{"compound": "BeAl2O4", "space_group": "Pnma", "method": "r2SCAN+U", "formation enthalpy [eV atom⁻¹]": -3.32, "observed": "formation enthalpy -2280 kJ/mol (298 K)"}
{"compound": "TaW4", "space_group": "I4/mmm", "method": "r2SCAN", "formation enthalpy [eV atom⁻¹]": -0.09}
{"compound": "Fe4GeBAs", "space_group": "P4/mbm", "method": "r2SCAN", "formation enthalpy [eV atom⁻¹]": -0.08}
{"compound": "PtSbI", "space_group": "Pmmn", "method": "r2SCAN+D3", "formation enthalpy [eV atom⁻¹]": -0.37}